At the r²SCAN level, AlPd4Mg5 (P4/mmm) shows a formation energy from the elements of -0.58 eV per atom.
At the r2SCAN+rVV10 level, SnRb4GeSe6 (P1) shows a formation energy from the elements of -1.04 eV per atom.
According to r2SCAN+rVV10, CoGd5Sb2 (Pnma) has a formation energy from the elements of -0.80 eV per atom.
According to r²SCAN, Zn2Au2YSr (P-3m1) has a formation energy from the elements of -0.68 eV per atom.